With r2SCAN, we obtain for a neutral Ti-on-V antisite (site 2 of 2) in TiTaV2O6 (R3) (40-atom cell, from the pure elements) (remark: doubtful) an E_form of -1.1 eV.

With LDA, we obtain for the (10-11) GeSb2Te4 surface (R-3m) (t_film = 3.7 Å) an electronic DOS in a window of about ±0.2 eV centered on the Fermi energy of 0.573 states/eV per atom.